Task: estimate the optB88-vdW//rev-vdW-DF2 result for the reaction chd* → cyclo[CH2CHCHCHCHCH]* + H* on Ru(0001) precovered with 2.5 acac per nm² (1.59 nm² cell, acac: acetylacetonate, chd: 1,3-cyclohexadiene) (remark: the same calculation in rev-vdW-DF2 missed its lab check on clean surfaces' barriers).
Answer: forward activation barrier from the adsorbed reactant 0.02 eV

Q: What does optB88-vdW//rev-vdW-DF2 give for the reaction RhCp(CO)2* → Rh(cyclo[CCHCHCHCH])(CO)2* + H* on Rh(211) precovered with 1.7 (Cp) per nm² (1.78 nm² cell) (remark: the same calculation in rev-vdW-DF2 missed its lab check on clean surfaces' barriers; the layer rearranges into a higher form than its reference, and a lower one may exist; an adsorbate's ring lies on the surface, and has nearly left its metal; the search may have missed a lower arrangement of the layer; the barrier may be too low, as DFT didn't follow the whole path; DFT didn't follow the whole path; the saddle is mainly another motion than the bond's breaking)?
A: The forward activation barrier from the adsorbed reactant is 0.69 eV.

Q: What does optB88-vdW//rev-vdW-DF2 give for the reaction SiI3CH2CHCH2* → SiI2CH2CHCH2* + I* on Ni/Si-terminated NiSi(010) (axes b < a < c) (remark: the same calculation in rev-vdW-DF2 missed its lab check)?
A: The forward activation barrier from the adsorbed reactant is 0.21 eV and the saddle-point energy with respect to the gaseous reactant is -2.12 eV.

Q: What does RPBE//rev-vdW-DF2 give for the surface dissociation step CCHCC* + * → CCCC* + H* on Al/Ru-terminated RuAl(110)?
A: The forward activation barrier from the adsorbed reactant is 1.23 eV.

Task: estimate the rev-vdW-DF2 result for the reaction CH3CH(CH3)N* → CH3C(CH3)N* + H* on Al/Cu-terminated θ-CuAl2(101) (remark: this method missed its lab check).
Answer: forward activation barrier from the adsorbed reactant 1.33 eV

Task: estimate the RPBE//rev-vdW-DF2 result for the reaction Al(Me-amd)I2* → AlI2* + Me-amd* on Al/Cu-terminated η2-CuAl(001) (axes b < c < a) (Me-amd: N,N'-dimethylacetamidinate).
Answer: forward activation barrier from the adsorbed reactant 0.22 eV and saddle-point energy with respect to the gaseous reactant -0.44 eV

Q: What does RPBE//rev-vdW-DF2 give for the dissociation of adsorbed CH3OH into adsorbed CH2OH and H on Ir(100)?
A: The forward activation barrier from the adsorbed reactant is 0.72 eV and the saddle-point energy with respect to the gaseous reactant is 0.59 eV.

Q: What does RPBE//rev-vdW-DF2 give for the reaction CH3CH(CH3)OH* → CH3CH(CH2)OH* + H* on Mo(110) precovered with 2.3 (Cp) per nm² (1.75 nm² cell) (remark: the reactant is unbound in this method, so this means little)?
A: The forward activation barrier from the adsorbed reactant is 0.88 eV.

Task: estimate the r2SCAN+rVV10//rev-vdW-DF2 result for the reaction Pt(CH3)3(Cp)* → Pt(CH3)3* + (Cp)* on Si-terminated PtSi(011) (axes b < a < c) precovered with 2.5 H per nm² (periodic surface cell of 1.58 square nanometres) (remark: the same calculation in rev-vdW-DF2 missed its lab check on clean surfaces' barriers; the path may rise further; only an estimate, as no saddle converged).
Answer: forward activation barrier from the adsorbed reactant 0.35 eV

Task: estimate the RPBE//rev-vdW-DF2 result for the bond scission of adsorbed CH2CCH that gives CH2* and CHC* on the Al-terminated (100) surface of NiAl.
Answer: forward activation barrier from the adsorbed reactant 1.93 eV

Q: What does optB88-vdW//rev-vdW-DF2 give for the reaction Al(CH3)3* → Al(CH3)2* + CH3* on Al/Co-terminated CoAl(110) precovered with 6.6 CH3 per nm² (0.91 nm² cell) (remark: the same calculation in rev-vdW-DF2 missed its lab check on clean surfaces' barriers; the layer rearranges into a higher form than its reference, and a lower one may exist; only an estimate, as no saddle converged; DFT didn't follow the whole path)?
A: The forward activation barrier from the adsorbed reactant is 1.94 eV and the saddle-point energy with respect to the gaseous reactant is 1.27 eV.

Q: What does rev-vdW-DF2 give for the reaction cyclo[CH(O)CHCHCHCHCH]* → C6H6* + O* on W(110) (remark: this method missed its lab check)?
A: The forward activation barrier from the adsorbed reactant is 0.21 eV.

Q: What does rev-vdW-DF2 give for the reaction Ni(CH2CHCH2)(Cp)* → Ni(CH2CCH2)(Cp)* + H* on Ni-terminated δ-Ni2Si(100) (axes b < a < c) precovered with 5.7 CH3 per nm² (periodic surface cell of 1.05 square nanometres) (remark: this method missed its lab check on clean surfaces' barriers; the layer rearranges into a higher form than its reference, and a lower one may exist)?
A: The forward activation barrier from the adsorbed reactant is 0.82 eV.

Task: estimate the r2SCAN+rVV10//rev-vdW-DF2 result for the dissociation of adsorbed MoNBr3 into adsorbed MoBr3 and N on Mo/N-terminated β-Mo2N(001) (remark: the same calculation in rev-vdW-DF2 missed its lab check; the barrier may be far too high, as the path may not begin at the reactant's lowest pose; a reactant or product has no intact minimum; further bonds break past the saddle).
Answer: forward activation barrier from the adsorbed reactant 1.30 eV

Task: estimate the r2SCAN+rVV10//rev-vdW-DF2 result for the reaction Si2Cl6* → 2 SiCl3* on Co/Si-terminated CoSi(100) precovered with 20.5 Co per nm² (periodic surface cell of 1.17 square nanometres) (remark: the same calculation in rev-vdW-DF2 missed its lab check on clean surfaces' barriers; the energy of spin polarization is rev-vdW-DF2's; it may split as it lands; the path may rise further; only an estimate, as no saddle converged; the slab's lower magnetic state isn't used; further bonds break past the saddle; the top lies below the separated reactants or products).
Answer: forward activation barrier from the adsorbed reactant -0.01 eV

Q: What does optB88-vdW//rev-vdW-DF2 give for the reaction Ti(CH3CH(CH3)O)2* → Ti(CH3CH(CH3)O)* + CH3CH(CH3)O* on Si/Ti-terminated Ti5Si3(0001) (remark: the same calculation in rev-vdW-DF2 missed its lab check; the program warned about an electronic state; the saddle has no imaginary mode on a rigid slab)?
A: The forward activation barrier from the adsorbed reactant is 0.69 eV.

Task: estimate the r2SCAN+rVV10//rev-vdW-DF2 result for the reaction CHNH2* → CNH2* + H* on Mo/Si-terminated tetragonal MoSi2(110) (remark: the same calculation in rev-vdW-DF2 missed its lab check).
Answer: forward activation barrier from the adsorbed reactant 0.45 eV

Q: What does RPBE//rev-vdW-DF2 give for the reaction HCl* → Cl* + H* on Si-terminated IrSi(011) (axes b < a < c) precovered with 8.9 Cl per nm² (periodic surface cell of 1.57 square nanometres)?
A: The forward activation barrier from the adsorbed reactant is 0.88 eV, the reverse activation barrier from the separately adsorbed products is 0.85 eV and the transition-state destabilisation relative to the clean surface, both energies referenced to the gas (positive = less stable) is 0.71 eV.

Q: What does r2SCAN+rVV10//rev-vdW-DF2 give for the reaction Ir(CH3C(O)CHC(CH2)O)(acac)* → Ir(acac)* + CH3C(O)CHC(CH2)O* on Al/Ir-terminated IrAl(110) (acac: acetylacetonate) (remark: the same calculation in rev-vdW-DF2 missed its lab check)?
A: The forward activation barrier from the adsorbed reactant is 0.77 eV.

Q: What does RPBE//rev-vdW-DF2 give for the reaction Hf(CH3O)(MeCp)* → Hf(MeCp)* + CH3O* on Hf/N-terminated HfN(100)?
A: The forward activation barrier from the adsorbed reactant is 1.34 eV.

Q: What does r2SCAN+rVV10//rev-vdW-DF2 give for AlI3(ads) → AlI2(ads) + I(ads) on Al-terminated Al3Ta(110), CH3O-precovered at 8.6 nm⁻² (periodic surface cell of 1.4 square nanometres) (remark: the same calculation in rev-vdW-DF2 missed its lab check on clean surfaces' barriers; an adsorbed state may be short-lived; the layer has a lower arrangement that the search missed; the surface itself rearranges; only an estimate, as no saddle converged)?
A: The forward activation barrier from the adsorbed reactant is 1.00 eV.

Q: What does optB88-vdW//rev-vdW-DF2 give for SiH2Cl2(ads) → SiH2Cl(ads) + Cl(ads) on Si-terminated TaSi2(10-12), CH3O-precovered at 7.9 nm⁻² (periodic surface cell of 1.53 square nanometres) (remark: the same calculation in rev-vdW-DF2 missed its lab check on clean surfaces' barriers; the surface itself rearranges; the layer rearranges into a lower form than its reference; an adsorbed state may be short-lived; it may split as it lands; the layer has a lower arrangement that the search missed; the saddle has no imaginary mode on a rigid slab; counts from the reactant's rearranged layer; the top may be too high, as its layer is in a higher form than the reactant's; the search may have missed a lower arrangement of the layer; may include a further rebuilding of the surface; a lower path, on which other bonds change too, may exist; the barrier may be too low, as DFT didn't follow the whole path)?
A: The forward activation barrier from the adsorbed reactant is 0.96 eV.

Q: What does rev-vdW-DF2 give for iodine loss from adsorbed SiIOCH(CH3)2 (SiIOCH(CH3)2* → SiOCH(CH3)2* + I*) on the Si/Ti-terminated C54-TiSi2(131) slab with bulk axes a < b < c (remark: this method missed its lab check)?
A: The forward activation barrier from the adsorbed reactant is 0.02 eV.

Q: What does optB88-vdW//rev-vdW-DF2 give for the reaction Al(CH3CH(CH2)CH3)2(MeCp)* → Al(CH3CH(CH2)CH3)2* + (MeCp)* on Al-terminated D023-ZrAl3(110) (remark: the same calculation in rev-vdW-DF2 missed its lab check)?
A: The forward activation barrier from the adsorbed reactant is 0.15 eV and the saddle-point energy with respect to the gaseous reactant is -1.27 eV.